Simulation summary

1. CaF₂ (space group Fm3̄m), O_F–La_Ca pair, net charge 0 e: r²SCAN average Bader charge of 3 F atoms 2.4 Å from the defect center -0.83 e, average Bader charge of 3 Ca atoms 2.9 Å from the defect center 1.67 e, average Bader charge of 3 F atoms 3.0 Å from the defect center -0.84 e, average Bader charge of 4 F atoms 3.6 Å from the defect center -0.85 e, Bader charge of one F atom 4.0 Å from the defect center -0.85 e
2. hydroxylated (0001) surface of wurtzite ZnO with 5.6 bridging OH groups per nm², F atom (in ClF2; bonded to Cl, and to Zn of the surface) of reacted ClF3 (split into ClF2 (on O and Zn) and F (on Zn)), coverage = 0.92/nm2: r²SCAN on r²SCAN+rVV10 geometries (remark: the slab has an unscreened polarization field; other products may be lower) atoms-in-molecules (AIM) charge on F in the ground state -0.61 e
3. hydroxylated anatase TiO₂(001) at a terminal OH coverage of 4.7 nm⁻², F atom (bonded to Cl, and to Ti of the surface) of intact adsorbed ClF3, coverage = 0.78/nm2: r²SCAN on r²SCAN+rVV10 geometries (remark: the real surface's full reconstruction is left out; partly dissociated, with a bond stretched by over 18%; less sure, as electrons probably drifted into a level that the hole pulls down) final-state Bader charge of F, including the core-hole charge 0.04 e, adsorbate Bader electron gain in the core-hole state (overstates charge transfer) 0.46
4. bare GaN(10-10), F atom (bonded to Xe, and to Ga of the surface) of intact adsorbed XeF2, coverage 1.01 per nm²: r²SCAN on r²SCAN+rVV10 geometries (remark: at best metastable, as a reacted form is lower) atoms-in-molecules (AIM) charge on F in the ground state -0.68 e
5. AlN(0001) slab with three F adatoms per four first-layer Al atoms, surface F atom (bonded to Al; level with the adsorbate-free surface's top heavy atom; one of 5 alike) beside intact adsorbed WF6, coverage = 1.00/nm2: r²SCAN on r²SCAN+rVV10 geometries (remark: the slab has an unscreened polarization field; a bond of the surface opens) atoms-in-molecules (AIM) charge on F in the ground state -0.85 e, final-state Bader charge of F, including the core-hole charge 0.00 e, max–min spread in initial-state F 1s chemical shifts among like atoms 0.39 eV
6. bare (1̄11) surface of monoclinic ZrO₂, F atom (bonded to C; one of 3 alike) of intact adsorbed CF3COOH, coverage = 0.75/nm2: r²SCAN on r²SCAN+rVV10 geometries (remark: at best metastable, as a reacted form is lower; a bond of the surface opens) atoms-in-molecules (AIM) charge on F in the ground state -0.66 e, final-state Bader charge of F, including the core-hole charge 0.07 e, adsorbate Bader electron gain in the core-hole state (overstates charge transfer) 0.16
7. F-terminated m-HfO₂(1̄11) (18.3 F nm⁻²), F atom (bonded to W, and to Hf of the surface) of intact adsorbed WF6, coverage = 0.76/nm2: r²SCAN on r²SCAN+rVV10 geometries (remark: the surface is metastable, as it has a lower form; a bond of the surface opens) atoms-in-molecules (AIM) charge on F in the ground state -0.67 e, final-state Bader charge of F, including the core-hole charge 0.01 e, adsorbate Bader electron gain in the core-hole state (overstates charge transfer) 0.08
8. clean InAs(110) surface, F atom (in F5W; bonded to W; F-W 1.89 Å) of the adsorbed product of the step WF6 → WF5* + F*, coverage = 0.64/nm2: r²SCAN on r²SCAN+rVV10 geometries (remark: the product may have lower forms) atoms-in-molecules (AIM) charge on F in the ground state -0.59 e
9. Co (space group P63/mmc), cleavage through a sheet of interstitial F in the (0001) plane, 4.78 F per nm² or 1 per 4 primitive cells of the plane, neutral cell, cut between atomic planes 1.98 Å apart, with F on the relaxed surface after cleaving: GGA-PBEsol Bader charge on F -0.67 e, minimum F-Co distance 2.034 Å, signed perpendicular distance Δz of F above the outermost atom of the host 1.42 Å, atomic magnetic moment of fluorine 0.12 μB
10. Cu (space group Fm-3m), cleavage through a sheet of interstitial F in the (100) plane, 3.92 F per nm² or 1 per 4 primitive cells of the plane, neutral cell, cut between atomic planes 1.79 Å apart, with F in the crystal before cleaving: r²SCAN Bader charge on F -0.76 e, minimum F-Cu distance 1.939 Å, dilation normal to the plane of the sheet 0.64 Å
11. N₂TaTi (space group I4₁/amd), fluorine interstitial migration, at the highest saddle for diffusion in three dimensions, F next to 1 Ti and 1 Ta and 2 N, host N displaced off the lattice sites: r²SCAN (remark: the real crystal is probably full of vacancies, unlike this ideal one) Bader charge on F -0.78 e, QTAIM atomic basin volume of F 7.7 Å^3
12. Si(100)-(2×1), with one F on each dimer atom, surface F atom (bonded to Si, and to Zr of the adsorbate; level with the adsorbate-free surface's top heavy atom; one of 2 alike) beside intact adsorbed ZrCl4, coverage 0.85 per nm²: r²SCAN on r²SCAN+rVV10 geometries (remark: at best metastable, as a reacted form is lower) atoms-in-molecules (AIM) charge on F in the ground state -0.88 e, final-state Bader charge of F, including the core-hole charge -0.09 e
13. clean (110) face of SnO₂ in the rutile structure, F atom (in F5Mo; bonded to Mo; F-Mo 1.82 Å; one of 3 alike) of reacted MoF6 (split into F5Mo (on O and Sn) and F (on Sn)), coverage = 0.78/nm2: r²SCAN on r²SCAN+rVV10 geometries (remark: other products may be lower) atoms-in-molecules (AIM) charge on F in the ground state -0.53 e, max–min spread in initial-state F 1s chemical shifts among like atoms 0.50 eV
14. clean (001)-oriented C54 TiSi₂ surface, F atom (bonded to Ti; one of 2 alike) of intact adsorbed TiF4, coverage = 0.64/nm2: r²SCAN on r²SCAN+rVV10 geometries (remark: the thin slab distorts; the surface is metastable, as it has a lower form) atoms-in-molecules (AIM) charge on F in the ground state -0.66 e, final-state Bader charge of F, including the core-hole charge 0.01 e, adsorbate Bader electron gain in the core-hole state (overstates charge transfer) 0.62
15. GaAs(110) with 1 ML of OH on Ga and 1 ML of H on As (1 ML = one per top-layer atom of that element), F atom (in F5W; bonded to W; F-W 1.87 Å) of the adsorbed product of the step O-H* + WF6 → O-WF5* + HF, coverage = 0.74/nm2: r²SCAN on r²SCAN+rVV10 geometries (remark: the surface is metastable, as it has a lower form; the product may have lower forms) atoms-in-molecules (AIM) charge on F in the ground state -0.62 e
16. Ir(111) with one fcc-bound O atom per four top-layer Ir atoms (2×2 periodicity), F atom (bonded to Ta; F-Ta 1.88 Å) of intact adsorbed TaF5, coverage = 0.98/nm2: r²SCAN on r²SCAN+rVV10 geometries (remark: a bond of the surface opens) atoms-in-molecules (AIM) charge on F in the ground state -0.64 e, final-state Bader charge of F, including the core-hole charge 0.04 e, adsorbate Bader electron gain in the core-hole state (overstates charge transfer) 0.53
17. bare β-Si3N4(0001), F atom (in C4F5; bonded to C; F-C 1.36 Å) of reacted octafluorocyclobutane (split into C4F5 (on N and Si) and 3 × F (on Si)), coverage 0.67 per nm²: r²SCAN on r²SCAN+rVV10 geometries (remark: the surface is metastable, as it has a lower form; other products may be lower) atoms-in-molecules (AIM) charge on F in the ground state -0.66 e, final-state Bader charge of F, including the core-hole charge 0.03 e, adsorbate Bader electron gain in the core-hole state (overstates charge transfer) 0.29
18. pristine α-Al₂O₃(0001), F atom (bonded to S, and to Al of the surface) of intact adsorbed SF4, coverage = 0.73/nm2: r²SCAN on r²SCAN+rVV10 geometries (remark: partly dissociated, with a bond stretched by over 18%; at best metastable, as a reacted form is lower; less sure, as electrons probably drifted into a level that the hole pulls down) final-state Bader charge of F, including the core-hole charge 0.00 e, adsorbate Bader electron gain in the core-hole state (overstates charge transfer) 0.34
19. single F atom inserted into amorphous Ru₃₇Ta₃₇N₂₆, in one cell, at the highest saddle of the easiest endless path, with nearby atoms Ta 2.07, Ta 2.12, Ru 2.17 Å away: r²SCAN (remark: a learned potential made the glass) F Bader charge -0.82 e, approximate V̄_F per atom 7.4 Å^3, largest shift in a host atom's position (one nitrogen atom) 1.67 Å
20. α-cristobalite SiO₂(101) surface with 2.4 OSi(CH3)3 and 2.4 OH groups per nm², F atom (in C5H5F3O2; bonded to C; one of 3 alike) of reacted trifluoroacetylacetone (enol) (turned into C6H8F3O2 (with CH3 from the slab, on Si)), coverage = 0.61/nm2: r²SCAN on r²SCAN+rVV10 geometries (remark: one of several forms of this termination; other products may be lower) atoms-in-molecules (AIM) charge on F in the ground state -0.67 e, final-state Bader charge of F, including the core-hole charge 0.06 e, adsorbate Bader electron gain in the core-hole state (overstates charge transfer) 0.18, max–min spread in initial-state F 1s chemical shifts among like atoms 0.09 eV
21. alpha-quartz GeO2 (space group P3121), F on O's site next to a vacancy of Ge, charge -1, atom: F with 1 Ge at 1.72 Å, part of the defect: r²SCAN QTAIM atomic charge of F in the ground state -0.70 e